Formula & Space group & Functional & Remark & Result \\
\hline
rhombohedral Mg2Mn3O8 & R3m & r2SCAN+U & - & E_f -2.21 eV per atom \\
hexagonal YNiGa & P-62m & r²SCAN & - & ρλ product along the least favorable axis 16.9 ×10⁻¹⁶ Ω m² \\
KLuTa6Cl18 & R3 & r²SCAN & - & cell volume per atom 24.5 Å^3/atom \\
C12H17N3O3 & P-1 & HSE06 & - & calculated E_g^dir 2.78 eV; calculated SOC-corrected band gap 2.76 eV \\
monoclinic AgTi4S8 & C2/m & r²SCAN & metallic, and in good metals electrons carry most of the heat & bulk-to-shear modulus ratio 1.87; longitudinal wave velocity 4.73 km/s; transverse speed of sound 2.64 km/s; Debye sound velocity v_D 2.94 km/s; T_Debye 323 K; κ_min 0.76 W m-1 K-1 \\
triclinic C36H28Fe3N10S2 & P-1 & r2SCAN+rVV10 & - & cell volume per atom 10.2 Å^3/atom \\
orthorhombic Si(NH3)2F4·2NH3 & Cmce & r2SCAN+rVV10 & - & calculated E_g^dir 5.64 eV \\
tetragonal MgTi2Rh5B2 & P4/mbm & r²SCAN & - & distance between the nearest rhodium and boron atoms 2.13 Å; distance between the nearest titanium and boron atoms 2.59 Å; distance between the nearest magnesium and rhodium atoms 2.60 Å \\